{"formula": "(110) Ag4SnSb surface", "sg": "P4/mmm, #123", "case": "t_film = 7.8 Å", "xc": "hybrid DFT (HSE06)", "computed energy band gap [eV]": 0.0}
{"formula": "ZrOTe", "sg": "P4/nmm", "xc": "HSE06+D3", "cell volume per atom [Å³ per atom]": 20}
{"formula": "BaAl2Te4", "sg": "P4/nbm, #125", "xc": "evGW0@r2SCAN", "computed energy band gap [eV]": 2.8}
{"formula": "Zr3TiCo4Ge4", "sg": "Cm, #8", "xc": "hybrid DFT (HSE06)", "computed energy band gap [eV]": 0.0}
{"formula": "(11-20) In3Al2Sb5 surface", "sg": "R3m, #160", "case": "t_film = 4.5 Å", "xc": "DFT (PBEsol)", "ionisation energy [eV]": 5.0}
{"formula": "CuSn4", "sg": "P4/nbm", "case": "(101) surface, 6.4 Å film", "xc": "PET-OMat-S (machine-learned potential)", "E_surf [J/m^2]": 0.4}
{"formula": "Ta3Mo2Rh", "sg": "P4/mmm, #123", "case": "Fe incorporated on the Mo sublattice, 1 in every 8 substituted", "xc": "DFT (r2SCAN)", "density of states within about 0.4 eV of the Fermi energy [states/eV per atom]": 0.613, "spin polarization ratio near the Fermi energy [%]": 4.74, "cell spin magnetic moment [μ_B]": 1.011, "largest atomic spin magnetic moment [μ_B]": 1.719}
{"formula": "(110) TiPdNiSn surface", "sg": "F-43m, #216", "case": "t_film = 6.6 Å", "xc": "WC", "work function φ [eV]": 4.3}